DFT results

ClOTl (Pmmn), nanosheet, 3-layer stack by LDA -> ionization energy 7.61 eV
AgAlS₂(112̄0) surface (R3̄m), d_slab = 12.3 Å by vdW-DF2 -> ionization energy 6.22 eV
AgBi3O4Br2 (Amm2), (110) surface, 5.9 Å film by r²SCAN -> ionization energy 5.20 eV
V2O5 (C2/m), sheet, 2 layers by rVV10 -> ionization energy 8.81 eV
InSbTe₃ (Pnma), nanosheet, 4-layer stack by HISS -> ionization energy 5.40 eV
CaMgO₂, (010) thin film, with a thickness of about 9 Å by r²SCAN -> ionization energy 4.59 eV
MgMoO₄ (C2/c), nanosheet, 2-layer stack by r²SCAN+D3(BJ) -> ionization energy 8.43 eV
NbO₄V(010) surface (C2/c), d_slab = 10.0 Å by HSE -> ionization energy 6.58 eV